PBEsol (partly with r2SCAN force constants) + T-matrix and Boltzmann transport predicts that Zr on Si's site in 4H-SiC (P63mc) (4H polytype, quasi-cubic (k) Si site, neutral, 1e20 defects/cm³) (remark: the same calculation in r2SCAN missed its lab check; from a small supercell, whose images affect the defect strongly) has an average mass-only phonon-defect scattering rate at 2 THz of 0.51 ns⁻¹, an average mass-only phonon-defect scattering rate at 3 THz of 3.5 ns⁻¹, an average mass-only phonon-defect scattering rate at 4 THz of 20 ns⁻¹, an average mass-only phonon-defect scattering rate at 6 THz of 290 ns⁻¹, an average mass-only phonon-defect scattering rate at 8 THz of 78 ns⁻¹ and an average mass-only phonon-defect scattering rate at 12 THz of 58 ns⁻¹. r2SCAN + T-matrix and Boltzmann transport predicts that the point defect Bi_C in diamond (C) (charge state +1, free-carrier scattering neglected, defect concentration 1 × 10²⁰ cm⁻³) (remark: this method missed its lab check on dopants that give free carriers) has an average mass-only phonon-defect scattering rate at 4 THz of 44 ns⁻¹, an average mass-only phonon-defect scattering rate at 6 THz of 1500 ns⁻¹, an average mass-only phonon-defect scattering rate at 8 THz of 180 ns⁻¹, an average mass-only phonon-defect scattering rate at 12 THz of 70 ns⁻¹, an average mass-only phonon-defect scattering rate at 16 THz of 53 ns⁻¹ and an average mass-only phonon-defect scattering rate at 24 THz of 76 ns⁻¹. r2SCAN + T-matrix and Boltzmann transport predicts that the point defect Sb_Al in AlN (1 × 10²⁰ neutral defects per cubic centimeter) (remark: this method missed its lab check) has an average mass-only phonon-defect scattering rate at 2 THz of 2.0 ns⁻¹, an average mass-only phonon-defect scattering rate at 3 THz of 18 ns⁻¹, an average mass-only phonon-defect scattering rate at 4 THz of 170 ns⁻¹, an average mass-only phonon-defect scattering rate at 6 THz of 140 ns⁻¹, an average mass-only phonon-defect scattering rate at 8 THz of 58 ns⁻¹ and an average mass-only phonon-defect scattering rate at 12 THz of 70 ns⁻¹. r2SCAN + T-matrix and Boltzmann transport predicts that the point defect W_In in InP (defect conc. 1E20/cm3, q = +1, 2 unpaired e⁻, excl. free-carrier scattering) (remark: this method missed its lab check on dopants that give free carriers; leaves out scattering by the defect's spin or reorientation) has an average mass-only phonon-defect scattering rate at 0.5 THz of 0.020 ns⁻¹, an average mass-only phonon-defect scattering rate at 1 THz of 0.60 ns⁻¹, an average mass-only phonon-defect scattering rate at 1.5 THz of 15 ns⁻¹, an average mass-only phonon-defect scattering rate at 2 THz of 21 ns⁻¹ and an average mass-only phonon-defect scattering rate at 3 THz of 11 ns⁻¹.